ordered SnS₀.₇₅Se₀.₂₅Te [#8]
functional: r²SCAN
DOS within ~0.4 eV of E_F: 0.316 states/eV per atom

ScSrP, film, in (100) orientation,, roughly 10 angstroms thick, using the ordered phase's crystallographic axes
functional: HSE12s+SOC
WF: 3.1 eV

CsAsH (010) [#12], slab thickness = 11.3 Å
functional: GGA-PBEsol
specific surface energy: 0.4 J/m2

MoTi₂Ge₆ (001) [#21], slab thickness = 13.4 Å
functional: HSE12
DOS within ~0.2 eV of E_F: 0.471 states/eV per atom

Sc₂YN₃ (100) [#11], slab thickness = 5.6 Å
functional: r²SCAN
ionization potential (IP): 3.0 eV

ordered Cd₀.₅Hg₀.₅Se₀.₅Te₀.₅ (110) [#26], slab thickness = 7.7 Å
functional: GGA-PBEsol
specific surface energy: 0.2 J/m2

TaCu₂LiSe₃S [#8]
functional: SevenNet-0 (machine-learned potential)
E_form: -0.7 eV/atom

CuSrSF (100) [#129], slab thickness = 13.6 Å
functional: r2SCAN+D4
specific surface energy: 0.8 J/m2

Pd₄HfSc₃ [#166], niobium incorporated on the hafnium sublattice, 1 in every 4 substituted
functional: OFR2
DOS within ~0.4 eV of E_F: 0.793 states/eV per atom

ZnPt₂Rh [#139]
functional: WC
DOS within ~0.2 eV of E_F: 1.293 states/eV per atom
Fermi-surface average of v_F: 2.177 10⁵ m/s
highest spin moment of any atom: 0.000 μ_B

CaSr₂P₄ (010) [#43], slab thickness = 4.3 Å
functional: LDA
electron affinity (EA): 2.1 eV

ordered SnSe₀.₂₅Te₀.₇₅ [#65], phosphorus incorporated on the selenium sublattice, 1 in every 4 substituted
functional: SevenNet-0 (machine-learned potential)
substitution energy E_sub: 1.0 eV

YIrGa [Pnma], (001) surface, 3.8 Å film
functional: HSE03
WF: 2.7 eV

CuMg₂As₂O₈ [#2]
functional: r²SCAN
cell volume per atom: 12 Å³/atom

ordered Hf₀.₅Zr₀.₅WC₂ [#12]
functional: GGA-PBEsol
lowest zone-centre optic mode frequency (negative when imaginary): 81.70 cm^-1

CoCu₂GeO₅ [#12]
functional: r²SCAN
mass per unit volume: 5.337 g cm⁻³
nearest-neighbor distance averaged over all atoms: 1.836 angstrom
unit-cell parameter a: 9.759 angstrom
cell parameter along the b axis: 6.063 angstrom
lattice constant c: 8.072 angstrom
β (conventional cell): 118.1 degrees